NbRu(101) on top of Gd₂O₃(110)
functional: r2SCAN+rVV10
remark: this method failed a lab check: work of separation
work of interfacial separation: 1.89 J m⁻²

CuAlSe₂(110)/Si₃Ge(112) [diamond structure (110)] heterojunction
functional: r2SCAN+rVV10 with dielectric-dependent hybrid r2SCAN band edges
remark: not checked against measurements
valence-band edge of the film above that of the substrate: -1.06 eV
conduction-band edge of the film above that of the substrate: 0.70 eV

interfacial Sb occupying an Ge-or-Si site in the C49-TiSi₂(010)/Si₀.₅Ge₀.₅(001) contact, 1.62×10¹⁴ per cm²
functional: hybrid DFT (HSE06)
remark: a lone dopant may differ; an idealized interface; the same calculation in r2SCAN failed its lab check
n-type Schottky barrier height: 0.65 eV
barrier height for hole injection from the contact: 0.28 eV

Si(110)/AlP(110) heterojunction
functional: hybrid DFT (HSE06)
valence-band edge of the film above that of the substrate: 1.09 eV
measured: the interface of AlP with Si: valence band offset = 1.35 eV (Si's edge is the higher)

V dissolved in Ru
functional: DFT (r2SCAN)
concentration coefficient of the stacking fault energy (SFE): -10.584 mJ/m² per at.%
SF energy of the undoped metal: 702.062 mJ/m²
ΔV per solute atom: -0.436 Å³

interstitial H at the AlAs/GaAs(001) interface, 1.56×10¹⁴ per cm²
functional: hybrid DFT (HSE06)
remark: a nearly equal site gives another shift
interstitial site energy in the bulk-like region of GaAs, referenced to the main interfacial site: 0.10 eV
energy change on moving from the main interface site to an interstitial site in the interface: 0.00 eV
interstitial site energy in the bulk-like region of AlAs, referenced to the main interfacial site: -0.03 eV

HfN–diamond(111) interface
functional: DFT (r2SCAN)
specific interfacial energy: 2.43 J m⁻²

Ge(110)/cubic CdS(110) heterojunction
functional: r2SCAN+rVV10 with dielectric-dependent hybrid r2SCAN band edges
valence-band edge of the film above that of the substrate: 2.07 eV
measured: the interface of Ge with CdS: valence band offset = 1.75 eV (Ge's edge is the higher, Ge overlayer on f substrate, photoemission)

Pnma GdScO3(001) on R-3m Ba3Nb2O8(01-12)
functional: r2SCAN+rVV10 with HSE06 band edges
remark: 4f levels left out
valence-band edge of the film above that of the substrate: 0.82 eV
conduction-band edge of the film above that of the substrate: 0.91 eV

SnNb₂O₆(100)/monoclinic HfZrO₄(10-2) [ferroelectric hafnia (210)] heterojunction
functional: r2SCAN+rVV10 with HSE06 band edges
valence-band edge of the film above that of the substrate: 1.46 eV
conduction-band edge of the film above that of the substrate: -1.78 eV

TmAu(110) on top of tetragonal ZrO₂(001)
functional: r2SCAN+rVV10
remark: this method failed a lab check: work of separation
work of interfacial separation: 1.79 J m⁻²

I41/a CaWO4(001) on Fm-3m Cs2TeCl6(100)
functional: r2SCAN+rVV10
work of interfacial separation: 0.23 J m⁻²
shortest distance across the interface: 3.02 angstrom
interface dipole: 1.06 eV

GdSi–Si(001) interface, with interfacial Ba
functional: r2SCAN with HSE06 band edges
remark: this method failed its lab check; 4f levels left out
φBn: 0.29 eV
φBp: 0.83 eV

La₂O₂S(0001)/AgGaSe₂(101) heterojunction
functional: r2SCAN+rVV10 with HSE06 band edges
valence-band edge of the film above that of the substrate: -0.32 eV
conduction-band edge of the film above that of the substrate: 2.37 eV

BiOF(001) on top of hexagonal Si₃N₄(10-10)
functional: r2SCAN+rVV10
work of interfacial separation: 1.59 J m⁻²
shortest distance across the interface: 1.65 angstrom
interface dipole: -1.72 eV

TiRe–β-Ga₂O₃(010) interface
functional: r2SCAN with HSE06 band edges
remark: this method failed its lab check
φBn: 0.16 eV
φBp: 4.03 eV

Pt(111) on Zr-ended SrZrO3(010) (orthorhombic perovskite structure)
functional: r2SCAN+rVV10
film–substrate separation: 2.17 angstrom

amorphous HfO₂ with a crystalline Ru metal gate, with 7 O/nm² at the interface
functional: DFT (r2SCAN)
remark: a learned potential made the glass; this method failed its lab check
gate electrode EWF: 5.435 eV

Aea2 Si2CN4(100) on P21/c La2SiO5(010)
functional: r2SCAN+rVV10
work of interfacial separation: 1.30 J m⁻²
shortest distance across the interface: 1.65 angstrom
interface dipole: 1.51 eV

TiB₂–SiGe(001) interface
functional: DFT (r2SCAN)
specific interfacial energy: 2.34 J m⁻²

Pnma PtSi(101) on P-4m2 AlGaAs2(112) [zincblende (110)]
functional: r2SCAN+rVV10
shortest distance across the interface: 2.39 angstrom
interface dipole: 0.22 eV

Mg(OH)₂(0001) on top of 1L MoS₂
functional: r2SCAN+rVV10
remark: this method missed its lab check
out-of-plane static dielectric constant of the film: 4.05

Hf5Sn3 on ZnO(0001)
functional: DFT (r2SCAN)
specific interfacial energy: -2.61 J m⁻²

Ag0.5K0.5NbO3/BaGe0.75Zr0.25O3, pseudomorphic on BaGe0.75Zr0.25O3(001)
functional: a dielectric-dependent hybrid with spin–orbit coupling
valence-band edge of the first layer above that of the second layer: 0.053 eV
calculated bandgap of the first layer: 2.712 eV
calculated bandgap of the second layer: 3.768 eV